First-principles data

formula, symmetry, case, method, result
α-PtO2, P-3m1, Fe on Pt's site, "the study of a defect (r2SCAN+rVV10, along one configuration coordinate)", defect luminescence FWHM at 300 K 0.18 eV
monoclinic As2Se3, P21/c, C on Se's site, "the study of a defect (r2SCAN+rVV10, along one configuration coordinate)", defect luminescence FWHM at 300 K 0.32 eV; Huang–Rhys parameter S of the defect center 12.6